DFT-PBEsol run on BaNi2P4 (Cccm), (100) surface, no spin finished: electron work function = 4.0 eV
DFT (r2SCAN) run on NaGe(3 1 0) slab (#88) finished: electron work function = 2.7 eV
DFT (r2SCAN) run on Ti₄Os₅Ge(1 0 2) slab (#11) finished: electron work function = 4.1 eV
DFT (r2SCAN) run on Ti₂Fe₃Zn(11-21) slab (#164) finished: electron work function = 3.9 eV
r²SCAN+rVV10 run on CuCdZnTe3 (C2/m), (201) surface finished: electron work function = 5.2 eV
DFT-PBEsol run on PdAl₃(1 1 2) slab (#63) finished: electron work function = 4.3 eV
DFT (r2SCAN) run on V₂GeSiAs₂(0 0 1) slab (#115) finished: electron work function = 5.2 eV
DFT (r2SCAN) run on V₂W(12-31) slab (#164) finished: electron work function = 4.1 eV
DFT (r2SCAN) run on Sc₅ZrC₄(0 0 1) slab (#12) finished: electron work function = 2.9 eV
r²SCAN+rVV10 run on ZrSe (I41md), (110) surface finished: electron work function = 3.1 eV
DFT (r2SCAN) run on Ni(3 3 1) slab (#225) finished: electron work function = 4.5 eV [measured: Ni (Fm-3m): work function = 5.22 eV]
DFT (r2SCAN) run on Pd₅Au₄In(0 1 0) slab (#65) finished: electron work function = 5.2 eV
DFT (r2SCAN) run on WCrGe(0 0 1) slab (#139) finished: electron work function = 4.7 eV
DFT (r2SCAN) run on Zr8C5O4 (C2/m), (311) surface finished: electron work function = 2.7 eV
DFT (r2SCAN) run on Hf2TaW3 (R-3m), (11-26) surface finished: electron work function = 3.7 eV
DFT (r2SCAN) run on Ta₅Zn(1 0 2) slab (#123) finished: electron work function = 4.2 eV
DFT (r2SCAN) run on TiVN₂(10-14) slab (#166) finished: electron work function = 3.1 eV
DFT (r2SCAN) run on Ag4Au9 (Fm-3m), (111) surface finished: electron work function = 4.9 eV
DFT (r2SCAN) run on Ho2Pt (Pnma), (001) surface finished: electron work function = 2.9 eV
vdW-DF-cx run on Hf₂Bi₂N(0001) slab (#166) finished: electron work function = 4.0 eV
DFT (r2SCAN) run on BeSi₂B₂(10-10) slab (#186) finished: electron work function = 4.7 eV
DFT (r2SCAN) run on PtCu(1 0 2) slab (#123) finished: electron work function = 5.2 eV
DFT (r2SCAN) run on ZrTaC2 (P63/mmc), (10-14) surface finished: electron work function = 3.6 eV
DFT (r2SCAN) run on Fe₈Ga(6 2 -1) slab (#12) finished: electron work function = 3.8 eV